DFT results

PET-OMAD-S (machine-learned potential) gives trigonal TaWSi2C4 (P3m1, #156) a frequency of the lowest Γ-point optical mode (negative values denote imaginary frequencies) of 80.34 1/cm. rVV10 gives trigonal Ga7AlSe8 (P3m1, #156) a frequency of the lowest Γ-point optical mode (negative values denote imaginary frequencies) of 12.38 1/cm. DFT-PBEsol predicts that orthorhombic K2PdSe2 (Cmc21, #36) has a frequency of the lowest Γ-point optical mode (negative values denote imaginary frequencies) of 18.66 1/cm, an orientationally averaged electronic relative permittivity εr,∞ of 6.464 and a polarization-averaged long-wavelength refractive index of 2.542. BEEF-vdW predicts that RbBe4As3 (P4/mmm) has a frequency of the lowest Γ-point optical mode (negative values denote imaginary frequencies) of 58.32 1/cm. SOGGA predicts that cubic Pb7SnS8 (Fm-3m, #225) has a frequency of the lowest Γ-point optical mode (negative values denote imaginary frequencies) of 24.35 1/cm. DFT (LDA) gives tetragonal In2GaPAs2 (I-4m2, #119) a frequency of the lowest Γ-point optical mode (negative values denote imaginary frequencies) of 58.13 1/cm. MACE-MPA-0 (machine-learned potential) gives rhombohedral Ca2Ni6SiC (R-3m, #166) a frequency of the lowest Γ-point optical mode (negative values denote imaginary frequencies) of 93.07 1/cm. BLYP+D3(BJ) predicts that hexagonal K2NaP (P63/mmc, #194) has a frequency of the lowest Γ-point optical mode (negative values denote imaginary frequencies) of 74.56 1/cm. DFT-PBEsol predicts that monoclinic LiC2S2 (C2/m, #12) has a frequency of the lowest Γ-point optical mode (negative values denote imaginary frequencies) of 41.33 1/cm, an orientationally averaged electronic relative permittivity εr,∞ of 5.880 and a polarization-averaged long-wavelength refractive index of 2.425. PET-OMat-S (machine-learned potential) predicts that Mn2FePd9 (P-3m1) has a frequency of the lowest Γ-point optical mode (negative values denote imaginary frequencies) of 73.86 1/cm. SevenNet-0 (machine-learned potential) gives V8Ge (I4/mmm) a frequency of the lowest Γ-point optical mode (negative values denote imaginary frequencies) of 79.92 1/cm. PET-MAD-S 1.6+D3(BJ) (machine-learned potential) gives rhombohedral BaSrTl2I6 (R3, #146) a frequency of the lowest Γ-point optical mode (negative values denote imaginary frequencies) of 18.28 1/cm. PET-OMat-S (machine-learned potential) predicts that Tl2BaPb2Te4 (C2/m) has a frequency of the lowest Γ-point optical mode (negative values denote imaginary frequencies) of 10.49 1/cm. SevenNet-l3i5 (machine-learned potential) predicts that orthorhombic CoNi3 (Pmmn, #59) has a frequency of the lowest Γ-point optical mode (negative values denote imaginary frequencies) of 142.8 1/cm. PET-OMAD-S (machine-learned potential) predicts that MgSbTe2Br (C2/m) has a frequency of the lowest Γ-point optical mode (negative values denote imaginary frequencies) of 32.61 1/cm. DFT-HSE06 gives Nb5Pb (Cmmm) a frequency of the lowest Γ-point optical mode (negative values denote imaginary frequencies) of 88.23 1/cm.